First-principles data

TaTe4 (P4/ncc) was studied in r²SCAN+rVV10, where its highest phonon frequency equals 187 cm-1, its mean phonon frequency equals 116 cm-1, its Debye temperature of the mean phonon frequency equals 222 K, its widest phonon gap equals 0 cm-1, its zero point energy equals 21.5 meV/atom and its isochoric specific heat at 298 K equals 0.175 J/(g K). Within r²SCAN+U, MgCo2(PO4)2 (P21/c) is found to have a highest phonon frequency of 1170 cm-1, a highest longitudinal phonon frequency at gamma of 1169 cm-1, a mean phonon frequency of 475 cm-1, a Debye temperature of the mean phonon frequency of 911 K, a widest phonon gap of 306 cm-1 and a zero point energy of 88.3 meV/atom.